Computed values

HSE06 hybrid DFT gives In2Ga3N5 (Cm) a N-site bond length averaged over the 4 nearest neighbours of 2.036 Å. r2SCAN meta-GGA gives InAl₂N₂Sb (Cm) a N-site bond length averaged over the 4 nearest neighbours of 2.088 Å. r2SCAN meta-GGA gives InAl2GaN3As (Pm) a N-site bond length averaged over the 4 nearest neighbours of 2.037 Å. r2SCAN meta-GGA gives In3Ga5N7Sb (Pm) a N-site bond length averaged over the 4 nearest neighbours of 2.047 Å.